DFT results

When rubidium yttrium plutonium oxide (Rb3Y2PuO6) (C2/m) is calculated with r2SCAN+U, the minimum Y–O interatomic distance is 2.31 Å, the minimum Pu–O interatomic distance is 2.39 Å and the minimum Rb–O interatomic distance is 2.89 Å. When potassium calcium cobalt hydride (KCaCoH6) (F-43m) is calculated with DFT-r2SCAN, the highest pure quadrupole resonance frequency of hydrogen is 0.051 MHz. When CaIr4Ge2 (P42/mnm) is calculated with DFT-r2SCAN, the absolute value of the nuclear quadrupole coupling constant of germanium is 33.1 MHz and the highest pure quadrupole resonance frequency of germanium is 5.50 MHz. We ran DFT-r2SCAN on the Cu-Ag compound Cu7Ag (Cmmm) and found that its interband ε2 at 0.5 eV is 20, its interband ε2 at 0.75 eV is 5.0, its interband ε2 at 1 eV is 2.2, its interband ε2 at 1.25 eV is 1.2, its interband ε2 at 1.5 eV is 0.75 and its interband ε2 at 2 eV is 7.0. When Na3Ca2PuO6 (C2/m) is calculated with r2SCAN+U, the fully spin-polarised energy range at the top of the valence band is 0.75 eV and the E_CBM(opposite spin) − E_CBM is 0.40 eV. We ran DFT-r2SCAN on the Y-Cu-In compound YCu2In (P6_3/mmc) and found that its interband ε2 at 0.5 eV is 70, its interband ε2 at 0.75 eV is 34, its interband ε2 at 1 eV is 21, its interband ε2 at 1.25 eV is 16, its interband ε2 at 1.5 eV is 14 and its interband ε2 at 2 eV is 9.9. We ran DFT-r2SCAN on the Nb-Zn compound NbZn15 (P-6m2) and found that its mean Bader atomic volume of niobium is 16.0 Å3 and its mean Bader atomic volume of zinc is 14.4 Å3. When zirconium cobalt boride (ZrCo2B2) (P2_1/m) is calculated with DFT-r2SCAN, the bare Drude plasma energy is 3.28 eV, the unscreened plasma energy (minimum over polarisation directions) is 2.27 eV, the lowest plasmon energy ħω_pl is 19.96 eV, the total solar absorptance of an opaque surface is 42 %, the luminous transmittance T_lum for a 10 nm thin film is 21 % and the hyperbolic window width is 0.00 eV. When lithium cobalt sulfide (LiCoS2) (P-3m1) is calculated with DFT-r2SCAN, the minimum Co–S interatomic distance is 2.28 Å and the minimum Li–S interatomic distance is 2.58 Å. We ran DFT-HSE06 on Rb2KHTe (P4/mmm) and found that its calculated smallest direct gap is 3.55 eV, its calculated band gap with SOC is 3.05 eV and its calculated smallest direct gap including spin–orbit coupling (SOC) is 3.34 eV. When C15H12MoN2O6 (P-1) is calculated with r2SCAN+rVV10, the hole effective mass at 7° from the normal to the ab plane is 0.78 m₀, the m*h (7° off [110]) is 2.9 m₀ and the m*h (4° off [1−10]) is 14 m₀. We ran DFT-r2SCAN on SrLa3Ga2 (Pmc21) and found that its La 5d electron count per atom (filled states) is 2.2, its occupied La 5d band center relative to the Fermi level is -1.36 eV, its La 4f electron count per atom (filled states) is 0.1, its occupied La 4f band center relative to the Fermi level is -0.87 eV, its Ga 4s electron count per atom (filled states) is 1.3 and its occupied Ga 4s band center relative to the Fermi level is -5.77 eV. We ran r2SCAN+U shifted to the HSE06 gap on Ba3UZr2O9 (P-3m1) and found that its long-wavelength refractive index is 2.08, its electronic contribution to the dielectric constant is 4.33, its 589 nm refractive index is 2.14, its Δn(λ → ∞) is 0.013, its Δn at 589 nm is 0.037 and its direct-transition absorption onset at α = 1 × 10⁴ cm⁻¹ is 1.83 eV. When the Ca-La-Pt compound CaLaPt4 (F-43m) is calculated with DFT-r2SCAN, the G is 61.1 GPa, the elastic modulus (E) is 162 GPa, the Poisson ratio is 0.32, the mass per unit volume is 13.7 g/cm3, the bulk modulus is 152 GPa and the AU is 0.26. When iridium palladium germanide (IrPdGe2) (Pmc2_1) is calculated with DFT-r2SCAN, the average net Bader charge per Ir atom is -0.66 e, the average net Bader charge per Pd atom is -0.34 e and the average net Bader charge per Ge atom is 0.50 e. We ran DFT-r2SCAN on strontium platinum silicide (Sr2PtSi3) (Fmmm) and found that its average net Bader charge per Sr atom is 1.41 e, its average net Bader charge per Pt atom is -1.75 e and its average net Bader charge per Si atom is -0.36 e. We ran DFT-r2SCAN on UO2(SeO4) (P21/c) and found that its stiffness coefficient c46 is -2.2 GPa. When C10H9ClN2O4 (Pc) is calculated with r2SCAN+rVV10 shifted to the HSE06 gap, the long-wavelength refractive index is 1.80, the electronic contribution to the dielectric constant is 3.24, the 589 nm refractive index is 1.87, the Δn(λ → ∞) is 0.461, the Δn at 589 nm is 0.564 and the Abbe coefficient is 15. When BaAl2Se4 (P4/nbm) is calculated with r2SCAN+rVV10 shifted to the HSE06 gap, the long-wavelength refractive index is 2.22, the electronic contribution to the dielectric constant is 4.92, the 589 nm refractive index is 2.30, the Δn(λ → ∞) is 0.069, the Δn at 589 nm is 0.079 and the Abbe coefficient is 20. We ran DFT-r2SCAN on thorium plutonium carbide (ThPu2C2) (R-3m) and found that its D(EF) with spin-orbit interaction is 1.67 per eV per atom. We ran DFT-r2SCAN on yttrium titanium platinum silicide (Y2TiPt3Si4) (P-4m2) and found that its average net Bader charge per Y atom is 1.79 e, its average net Bader charge per Ti atom is 1.31 e, its average net Bader charge per Pt atom is -2.16 e and its average net Bader charge per Si atom is 0.40 e. When BaCrS3 (Cm) is calculated with DFT-r2SCAN, the saturation magnetisation μ_0M_s is 0.21 T and the spin polarization P at the Fermi energy is 88 %. When C2H5Li2NO6S (Pna2_1) is calculated with r2SCAN+rVV10, the minimum N–H interatomic distance is 1.03 Å, the minimum C–H interatomic distance is 1.09 Å, the minimum C–O interatomic distance is 1.25 Å, the minimum O–S interatomic distance is 1.47 Å and the minimum Li–O interatomic distance is 1.86 Å. We ran DFT-r2SCAN on the Sr-Pd-In compound Sr2PdIn3 (Cm) and found that its dip position in the reflection spectrum is 400 nm and its reflectivity at the dip wavelength is 48 %. We ran DFT-r2SCAN on La2NSeF (C2/m) and found that its VB1–VB2 splitting is 0.28 eV. When Hf4Cu2AsP (Pm) is calculated with DFT-r2SCAN, the bare Drude plasma energy is 3.93 eV, the unscreened plasma energy (minimum over polarisation directions) is 2.45 eV, the lowest plasmon energy ħω_pl is 18.58 eV, the total solar absorptance of an opaque surface is 51 %, the luminous transmittance T_lum for a 10 nm thin film is 33 % and the hyperbolic window width is 0.00 eV. When erbium sulfide (ErS2) (P2_1/c) is calculated with DFT-r2SCAN, the ΔHf is -2.0 eV atom⁻¹. When Sr2CoGe2O7 (P-42_1m) is calculated with r2SCAN+U, the linear pressure coefficient of Eg is 2.0 meV/GPa, the calculated band-gap deformation potential dE_g/d ln V is -0.17 eV, the calculated direct-gap volume deformation potential aV is -0.09 eV, the slope of ln(magnetic moment) vs. ln(volume) is 0.01 and the bulk modulus is 85.0 GPa. When the Ba-Pt-Ag compound Ba12Pt2Ag5 (C2/m) is calculated with DFT-r2SCAN, the mean Bader atomic volume of barium is 40.5 Å3, the mean Bader atomic volume of platinum is 43.6 Å3 and the mean Bader atomic volume of silver is 57.9 Å3. When the Sr-Ir-Zn-Ga compound Sr2Ir4ZnGa3 (P-4m2) is calculated with DFT-r2SCAN, the interband ε2 at 3 eV is 13 and the interband ε2 at 5 eV is 4.8. When lanthanum silver oxide (La3AgO) (Pnma) is calculated with r2SCAN+rVV10, the O 2p electron count per atom (filled states) is 4.7 and the occupied O 2p band center relative to the Fermi level is -5.21 eV. When yttrium iridium silicide (Y2Ir12Si7) (P-3) is calculated with DFT-r2SCAN, the density of electronic states at εF is 0.23 per eV per atom.